HISS predicts that hexagonal Nb₂BAs (space group P6₃/mmc) (remark: without LO-TO splitting) has a highest-frequency Γ mode without LO–TO splitting of 643 cm-1. r2SCAN predicts that tetragonal B₄P₂AsSb (space group P4̄m2) (remark: without LO-TO splitting) has a highest-frequency Γ mode without LO–TO splitting of 752 cm-1. LDA predicts that orthorhombic InSnSb₂ (space group Cmmm) (remark: without LO-TO splitting) has a highest-frequency Γ mode without LO–TO splitting of 135 cm-1. PET-OMat-S (machine-learned potential) gives ZrPt2 (space group I4/mmm) (remark: without LO-TO splitting) a highest-frequency Γ mode without LO–TO splitting of 162 cm-1. PBEsol gives tetragonal Al₅P₂As₃ (space group I4̄m2) (-1% biaxial strain in the (110) plane) (remark: without LO-TO splitting) a highest-frequency Γ mode without LO–TO splitting of 443 cm-1. PBEsol predicts that tetragonal TaNbRu₄Co₂ (space group I4/mmm) (remark: without LO-TO splitting) has a highest-frequency Γ mode without LO–TO splitting of 251 cm-1. HSE06 predicts that CoNi3Cu2Sn2 (space group Fmmm) (remark: without LO-TO splitting) has a highest-frequency Γ mode without LO–TO splitting of 258 cm-1. HSE06 predicts that trigonal K₄Se₃S (space group P3m1) (remark: without LO-TO splitting) has a highest-frequency Γ mode without LO–TO splitting of 373 cm-1. PBEsol gives tetragonal Mg₄SSe₃ (space group I4̄2m) (remark: without LO-TO splitting) a highest-frequency Γ mode without LO–TO splitting of 321 cm-1. r2SCAN predicts that trigonal CsYHgF₆ (space group P312) (+1% uniaxial strain along [0001]) (remark: without LO-TO splitting) has a highest-frequency Γ mode without LO–TO splitting of 445 cm-1. r²SCAN+D3(BJ) predicts that Hf2Se3Te (space group P3m1) (remark: without LO-TO splitting) has a highest-frequency Γ mode without LO–TO splitting of 223 cm-1. PET-MAD-S 1.6 (machine-learned potential) gives Cs4ZnSb2 (space group R-3m) (on the lattice of Fr4ZnSb2) (remark: without LO-TO splitting) a highest-frequency Γ mode without LO–TO splitting of 284 cm-1. r2SCAN gives tetragonal BaScGaTe₄ (space group P4̄2m) (remark: without LO-TO splitting) a highest-frequency Γ mode without LO–TO splitting of 265 cm-1. PET-MAD-S 1.6 (machine-learned potential) predicts that monoclinic Ba₂LaTaO₆ (space group C2/m) (at 10 GPa) (remark: without LO-TO splitting) has a highest-frequency Γ mode without LO–TO splitting of 826 cm-1. PBEsol gives Cs2Ti2O5 (space group C2/m) (remark: without LO-TO splitting) a highest-frequency Γ mode without LO–TO splitting of 874 cm-1. PBEsol predicts that trigonal SrCoO₆Br (space group P312) (remark: without LO-TO splitting) has a highest-frequency Γ mode without LO–TO splitting of 694 cm-1. PBEsol gives tetragonal Ti₃TaRu₄ (space group P4/mmm) (remark: without LO-TO splitting) a highest-frequency Γ mode without LO–TO splitting of 350 cm-1. AM05 gives tetragonal NaLi₂BrI₂ (space group I4/mmm) (at 4 GPa) (remark: without LO-TO splitting) a highest-frequency Γ mode without LO–TO splitting of 227 cm-1. PBEsol predicts that Y2CN2O2 (space group P-3m1) (-3% biaxial strain in the (0001) plane) (remark: without LO-TO splitting) has a highest-frequency Γ mode without LO–TO splitting of 2158 cm-1. HSE06 predicts that monoclinic Zn₂GaAl (space group C2/m) (remark: without LO-TO splitting) has a highest-frequency Γ mode without LO–TO splitting of 250 cm-1. PET-OMAD-S (machine-learned potential) gives monoclinic Mg₄VPAs₆ (space group Cm) (remark: without LO-TO splitting) a highest-frequency Γ mode without LO–TO splitting of 380 cm-1. HSE06 gives trigonal ReFeCo (space group P3m1) (remark: doubtful; without LO-TO splitting) a highest-frequency Γ mode without LO–TO splitting of 277 cm-1. When VO2 (low-temperature phase, P21/c) is measured, the highest zone-centre phonon is 710 cm⁻¹ (infrared-active, E perpendicular to a_m, infrared spectroscopy). PBEsol gives paramontroseite VO2 (space group Pnma) (remark: without LO-TO splitting) a highest-frequency Γ mode without LO–TO splitting of 646 cm-1. SevenNet-0+D3(BJ) (machine-learned potential) gives rhombohedral ThOHF (space group R3̄m) (remark: without LO-TO splitting) a highest-frequency Γ mode without LO–TO splitting of 1621 cm-1.